Computed values

[DD-r2SCAN] monoclinic hafnia (space group P2_1/c), nearest-neighbor Sn(Hf)–V(O) pair, O site, CN = 3 (Hf), d_avg = 2.08 Å, M = 1 μB (q = +1), 0 μB (q = 0) (remark: one charge is never the lowest (negative U); such values missed their lab check): vertical emission energy if radiative (electron capture at charge +1) = 1.91 eV, vertical photoionization energy (electron release from charge 0) = 4.73 eV
[HISS] alpha-quartz silica (space group P3_221), Sb(Si) center, N↑ − N↓ equivalent to 0 μB at q = +1 and 1 μB at q = 0 (remark: such values missed their lab check): vertical emission energy if radiative (electron capture at charge +1) = 2.54 eV, vertical photoionization energy (electron release from charge 0) = 6.77 eV, vertical emission energy if radiative (hole capture at charge 0) = 2.21 eV, vertical photoionization energy (hole release from charge +1) = 6.43 eV